Calculated properties

Within r²SCAN, the zinc-blende aluminium phosphide (110) surface (F-43m) (t_film = 7.7 Å) is found to have an ionization energy of 6.0 eV. Within MACE-MPA-0+D3(BJ) (machine-learned potential), the trigonal In6P3SbAs2 (10-10) surface (P31m) (t_film = 19.2 Å) is found to have a surface formation energy of 0.6 J/m^2. As measured, bulk RbBr (rocksalt, Fm-3m) has a band gap of 7.4 eV. the rock-salt rubidium bromide (110) surface (Fm-3m) (t_film = 14.5 Å) was studied in HSE, where its theoretical VBM–CBM gap equals 4.9 eV. the rhombohedral Ba2HF3 (11-20) surface (R3m) (t_film = 4.4 Å) was studied in PBE+D3(BJ) (remark: doubtful: it includes the strain energy of another functional's geometry), where its surface formation energy equals 0.6 J/m^2. Within GGA-PBEsol, the (110) surface of zircon-type ScPO4 (I41/amd) (4.7 Å film) is found to have an ionization energy of 7.8 eV. Within SCAN, the rock-salt lead(II) selenide (001) surface (t_film = 6.2 Å) is found to have an ionization energy of 4.6 eV. Within GGA-PBE, the neutral antimony vacancy (VSb) in indium(III) antimonide-I (32-atom host supercell) (remark: doubtful) is found to have a total spin moment m_s of the cell of 0.223 μB and a maximum atom-resolved spin moment of 0.020 μB. the cubic vanadium metal (110) surface (Im-3m) (t_film = 10.5 Å) was studied in GGA-PBEsol, where its density of states N(E) averaged over approximately E_F ± 0.2 eV equals 1.613 states/eV per atom.